- CoHf2Mn3 (R-3m): DFT (r2SCAN) theoretical density 10.47 g/cm³, energy relative to competing phases 36 meV per atom, crystal binding energy relative to isolated atoms 4.74 eV per atom, density of states at the Fermi energy 0.40 per eV per atom
- La2NiS5Zn (P21): r2SCAN+rVV10 theoretical density 4.99 g/cm³, energy relative to competing phases 94 meV per atom, crystal binding energy relative to isolated atoms 5.03 eV per atom
- As2Ba3Mn2Te2 (I4/mmm): hybrid DFT (HSE06) atomic volume 30 Å3/atom
- Ni2SiTa (P21): DFT (r2SCAN) magnetization M 0.0 μB/atom
- SbTe2 (P-3m1), no spin: r2SCAN+rVV10 atomic volume 32 Å3/atom
- MnSb2Se4 (R-3m): r2SCAN+rVV10 formation energy per atom -0.5 eV per atom
- CoSb3Sn3 (P1): r2SCAN+rVV10 formation energy per atom 0.1 eV per atom
- FeIn4Si5 (P3m1): DFT (r2SCAN) formation energy per atom 0.0 eV per atom